[r²SCAN] Cs3CmSb2O6 in P-3m1, trigonal: 5s orbital population per Sb atom (occupied states) = 1.3, mean energy of the filled antimony 5s states measured from the valence band edge = -6.88 eV, 5p orbital population per Sb atom (occupied states) = 1.8, mean energy of the filled antimony 5p states measured from the valence band edge = -3.42 eV, 2p orbital population per O atom (occupied states) = 5.0, mean energy of the filled oxygen 2p states measured from the valence band edge = -2.47 eV
[r²SCAN] Sc2HfIr5B2 in P4/mbm, tetragonal: 2p orbital population per B atom (occupied states) = 2.6, boron 2p band centre (filled states only, Fermi level at zero) = -5.43 eV
[r²SCAN] Nb4ZnGeC2 in P-6m2: 4d orbital population per Nb atom (occupied states) = 4.2, niobium 4d band centre (filled states only, Fermi level at zero) = -3.10 eV, 3d orbital population per Zn atom (occupied states) = 9.9, zinc 3d band centre (filled states only, Fermi level at zero) = -6.90 eV, 4s orbital population per Ge atom (occupied states) = 1.3, germanium 4s band centre (filled states only, Fermi level at zero) = -9.05 eV
[r²SCAN] K2ZnSb(SH)S3 in P-1, triclinic: 5p orbital population per Sb atom (occupied states) = 2.6, 1s orbital population per H atom (occupied states) = 0.5, mean energy of the filled hydrogen 1s states measured from the valence band edge = -4.64 eV, 3p orbital population per S atom (occupied states) = 5.0, mean energy of the filled sulfur 3p states measured from the valence band edge = -1.75 eV
[r²SCAN] AgIn7 in Fm-3m: 4d orbital population per Ag atom (occupied states) = 9.8, silver 4d band centre (filled states only, Fermi level at zero) = -4.73 eV, 5s orbital population per In atom (occupied states) = 1.3, indium 5s band centre (filled states only, Fermi level at zero) = -4.58 eV, 5p orbital population per In atom (occupied states) = 1.8, indium 5p band centre (filled states only, Fermi level at zero) = -3.62 eV
[r2SCAN+rVV10] AgTiPS5 in P-1: 4d orbital population per Ag atom (occupied states) = 9.7, mean energy of the filled silver 4d states measured from the valence band edge = -3.31 eV, 3d orbital population per Ti atom (occupied states) = 2.6, mean energy of the filled titanium 3d states measured from the valence band edge = -2.76 eV, 3p orbital population per P atom (occupied states) = 2.8, 3p orbital population per S atom (occupied states) = 4.5
[r²SCAN] Zr3Cu4Ga4 in Immm, orthorhombic: 4d orbital population per Zr atom (occupied states) = 3.0, zirconium 4d band centre (filled states only, Fermi level at zero) = -1.92 eV, 3d orbital population per Cu atom (occupied states) = 9.7, copper 3d band centre (filled states only, Fermi level at zero) = -3.30 eV, 4s orbital population per Ga atom (occupied states) = 1.2, gallium 4s band centre (filled states only, Fermi level at zero) = -6.83 eV
[r²SCAN] La3Zn2Al in P-3m1, trigonal: 5d orbital population per La atom (occupied states) = 2.5, lanthanum 5d band centre (filled states only, Fermi level at zero) = -1.63 eV, 4f orbital population per La atom (occupied states) = 0.1, lanthanum 4f band centre (filled states only, Fermi level at zero) = -0.94 eV, 3d orbital population per Zn atom (occupied states) = 9.9, zinc 3d band centre (filled states only, Fermi level at zero) = -7.19 eV
[r2SCAN+rVV10] Sb16Se3 in R-3m, rhombohedral: 5s orbital population per Sb atom (occupied states) = 1.8, antimony 5s band centre (filled states only, Fermi level at zero) = -9.40 eV, 5p orbital population per Sb atom (occupied states) = 3.1, antimony 5p band centre (filled states only, Fermi level at zero) = -3.54 eV, 4p orbital population per Se atom (occupied states) = 4.4, selenium 4p band centre (filled states only, Fermi level at zero) = -3.61 eV
[r2SCAN+rVV10] Ca6P3N in R-3, rhombohedral: 3p orbital population per P atom (occupied states) = 5.0, mean energy of the filled phosphorus 3p states measured from the valence band edge = -0.90 eV, 2p orbital population per N atom (occupied states) = 4.9, mean energy of the filled nitrogen 2p states measured from the valence band edge = -0.93 eV
[r2SCAN+rVV10] C4H16Cl6N2Ti in Pnnm: 2p orbital population per N atom (occupied states) = 3.5, mean energy of the filled nitrogen 2p states measured from the valence band edge = -6.96 eV, 1s orbital population per H atom (occupied states) = 0.6, mean energy of the filled hydrogen 1s states measured from the valence band edge = -5.17 eV, 3d orbital population per Ti atom (occupied states) = 2.2, mean energy of the filled titanium 3d states measured from the valence band edge = -2.31 eV
[r²SCAN] Ca4GaNbO8 in P2_1/c, monoclinic: 4s orbital population per Ga atom (occupied states) = 0.6, mean energy of the filled gallium 4s states measured from the valence band edge = -6.78 eV, 4p orbital population per Ga atom (occupied states) = 0.9, mean energy of the filled gallium 4p states measured from the valence band edge = -2.48 eV, 4d orbital population per Nb atom (occupied states) = 2.6, mean energy of the filled niobium 4d states measured from the valence band edge = -3.50 eV
[r2SCAN+U] NaNpSnBr6 in P-31c, trigonal: 6d orbital population per Np atom (occupied states) = 1.7, 5f orbital population per Np atom (occupied states) = 4.2, mean energy of the filled neptunium 5f states measured from the valence band edge = -0.56 eV, 5s orbital population per Sn atom (occupied states) = 2.0, mean energy of the filled tin 5s states measured from the valence band edge = -5.54 eV, 5p orbital population per Sn atom (occupied states) = 1.3
[r2SCAN+rVV10] K8Bi2Po in Immm: 6p orbital population per Po atom (occupied states) = 5.3, mean energy of the filled polonium 6p states measured from the valence band edge = -1.96 eV
[r²SCAN] Fr2KAmF6 in Fm-3m: 3p orbital population per K atom (occupied states) = 6.0, mean energy of the filled potassium 3p states measured from the valence band edge = -12.91 eV, 6d orbital population per Am atom (occupied states) = 1.0, mean energy of the filled americium 6d states measured from the valence band edge = -5.54 eV, 5f orbital population per Am atom (occupied states) = 6.2, mean energy of the filled americium 5f states measured from the valence band edge = -0.51 eV
[r²SCAN] LaRuGa3 in Pm-3m, cubic: 4s orbital population per Ga atom (occupied states) = 1.1, gallium 4s band centre (filled states only, Fermi level at zero) = -6.91 eV, 4p orbital population per Ga atom (occupied states) = 1.8, gallium 4p band centre (filled states only, Fermi level at zero) = -3.36 eV
[r²SCAN] BaAgB9O15 in R3c, rhombohedral: 2p orbital population per O atom (occupied states) = 4.9, mean energy of the filled oxygen 2p states measured from the valence band edge = -3.83 eV
[r²SCAN] La3Ag3Au in Imm2: 5d orbital population per La atom (occupied states) = 2.2, lanthanum 5d band centre (filled states only, Fermi level at zero) = -1.75 eV, 4f orbital population per La atom (occupied states) = 0.1, lanthanum 4f band centre (filled states only, Fermi level at zero) = -1.80 eV, 4d orbital population per Ag atom (occupied states) = 9.7, silver 4d band centre (filled states only, Fermi level at zero) = -5.11 eV
[r2SCAN+rVV10] C8H12Cl2N6O4 in C2/c, monoclinic: 2p orbital population per C atom (occupied states) = 2.1, mean energy of the filled carbon 2p states measured from the valence band edge = -6.17 eV, 1s orbital population per H atom (occupied states) = 0.5, mean energy of the filled hydrogen 1s states measured from the valence band edge = -8.68 eV, 2p orbital population per O atom (occupied states) = 4.6, mean energy of the filled oxygen 2p states measured from the valence band edge = -3.75 eV
[r2SCAN+U] YCdCr2O8 in I-4m2: 2p orbital population per O atom (occupied states) = 4.8, oxygen 2p band centre (filled states only, Fermi level at zero) = -4.34 eV
[r²SCAN] SrY2GeN4 in Cmcm, orthorhombic: 2p orbital population per N atom (occupied states) = 4.3, mean energy of the filled nitrogen 2p states measured from the valence band edge = -1.88 eV
[r²SCAN] Mn5Sb4 in I4/m, tetragonal: 3d orbital population per Mn atom (occupied states) = 5.6, manganese 3d band centre (filled states only, Fermi level at zero) = -3.48 eV, 5s orbital population per Sb atom (occupied states) = 1.8, antimony 5s band centre (filled states only, Fermi level at zero) = -9.58 eV, 5p orbital population per Sb atom (occupied states) = 3.9, antimony 5p band centre (filled states only, Fermi level at zero) = -3.05 eV
[r²SCAN] CaPt3In2 in P6/mmm, hexagonal: 5d orbital population per Pt atom (occupied states) = 9.1, platinum 5d band centre (filled states only, Fermi level at zero) = -3.15 eV, 5s orbital population per In atom (occupied states) = 1.2, indium 5s band centre (filled states only, Fermi level at zero) = -6.43 eV, 5p orbital population per In atom (occupied states) = 2.4, indium 5p band centre (filled states only, Fermi level at zero) = -3.65 eV
[r²SCAN] Hf3RhCu2Al3 in P-62m, hexagonal: 5d orbital population per Hf atom (occupied states) = 3.0, hafnium 5d band centre (filled states only, Fermi level at zero) = -2.07 eV, 4d orbital population per Rh atom (occupied states) = 8.4, rhodium 4d band centre (filled states only, Fermi level at zero) = -3.09 eV, 3d orbital population per Cu atom (occupied states) = 9.6, copper 3d band centre (filled states only, Fermi level at zero) = -3.59 eV